{"compound": "IrCo₃Si₄ (iridium cobalt silicide)", "space_group": "Pm", "system": "in the IrPd₃Si₄ lattice", "method": "PBE", "net spin moment [μB/atom]": 0.00}
{"compound": "thortveitite-type Ca2As2O7", "space_group": "C2/m", "method": "PBEsol", "theoretical lowest direct band-gap energy E_dir [eV]": 3.452}